First-principles data

| Formula | Symmetry | Case | Method | Remark | Formation energy E_f [eV] |
|---|---|---|---|---|---|
| triclinic silica | No. 2 | neutral missing Si atom (site 1 of 2), 36-atom simulation cell, O-rich chemical potentials | LAK | doubtful: it includes the strain energy of another functional's geometry | 7.3 |
| orthorhombic Ag2 O2 Pd1 | No. 71 | neutral missing Pd atom, vs. pure elements, 35 atoms/cell | PET-OMAD-S (machine-learned potential) | - | 0.9 |
| wurtzite CdS | P63mc | neutral Cd interstitial, 36-atom cell, Cd-rich | DFT (r2SCAN) | - | 2.6 |
| GeSi3 | C2 | neutral F interstitial, 24-atom cell, Si-rich | SevenNet-l3i5 (machine-learned potential) | - | -2.4 |
| trigonal Al1 Cu1 Ni1 | No. 156 | neutral Al-on-Ni antisite, vs. pure elements, 27 atoms/cell | DFT (r2SCAN) | - | -0.5 |
| Zr2GeSiS2 | P-4m2 | neutral Ge vacancy, 24-atom cell, from the pure elements | DFT-PBEsol | - | 2.1 |
| tetragonal Ag1 Br2 Cu1 | No. 115 | neutral Ag-on-Cu antisite, vs. pure elements, 32 atoms/cell | DFT-PBEsol | - | -0.1 |
| MgZnSi2O6 | R3 | neutral Mg vacancy, 40-atom cell, from the pure elements | MACE-MPA-0 (machine-learned potential) | - | 6.7 |
| orthorhombic C5 Ge1 Si6 | No. 25 | neutral missing C atom (site 1 of 3), vs. pure elements, 48 atoms/cell | DFT (r2SCAN) | - | 3.8 |
| AlSb | F-43m | neutral Sb vacancy, 32-atom cell, Al-rich | PBE+D4 | doubtful: it includes the strain energy of another functional's geometry | 3.5 |
| rhombohedral Cd1 Mg1 O6 Sn2 | No. 146 | neutral missing Mg atom, vs. pure elements, 40 atoms/cell | MACE-MPA-0+D3(BJ) (machine-learned potential) | - | 8.3 |
| HfTi2 | P-3m1 | neutral Ti vacancy (next to 3 Hf and 9 Ti), 24-atom cell, Ti-rich | SevenNet-0 (machine-learned potential) | - | 1.9 |
| beta′-molybdenum trioxide | - | neutral O self-interstitial, 32-atom simulation cell, Mo-rich chemical potentials | PET-OMAD-S (machine-learned potential) | - | 4.2 |
| CsCl-type ruthenium aluminide | - | neutral Al-on-Ru antisite, 32-atom simulation cell, Ru-rich chemical potentials | DFT (r2SCAN) | - | 1.5 |
| ZrN | P63/mmc | neutral N vacancy, 36-atom cell, N-rich | DFT-PBE | doubtful: it includes the strain energy of another functional's geometry | 3.3 |
| tetragonal Ge2 Si1 | No. 119 | neutral missing Ge atom (next to 4 Si), 30-atom simulation cell, Si-rich chemical potentials | DFT-PBE | - | 3.5 |